Calculated properties

We ran RPBE on r2SCAN geometries on the recoil ejection of TiO from the surface of initially clean TiN(100) with 8.4 O atoms added per nm² (kick along the outward normal to the entire TiO group with the ligands it shares with neighbours, 5 Ti–N and 1 O–Ti surface bonds, Ti 1.80 Å beneath the top atom, cell area 0.71 nm², 0 K) (remark: not checked against measurements) and found that its frozen-fragment dissociation energy for loss of neutral TiO is 8.56 eV.
We ran PBEsol ΔSCF on r2SCAN+rVV10 geometries on a surface O atom (bonded to H and Al, and to Zn of the adsorbate; 0.5 Å below the adsorbate-free surface's top heavy atom) beside the adsorbed product of the step O-H* + ZnEt2 → O-ZnEt* + C2H6 on amorphous Al₂O₃ with a surface OH density of 7.2 nm⁻² (0.90 nm⁻² coverage) (remark: its lab check passed, but had no case like this; one small patch, and a learned potential made the glass; the surface is metastable, as it has a lower form; the product may have lower forms) and found that its O 1s binding energy (referenced to the vacuum level of the adsorbate-free surface, calibrated to one measured line) is 537.65 eV and its O 1s CLS relative to the substrate component is 1.61 eV.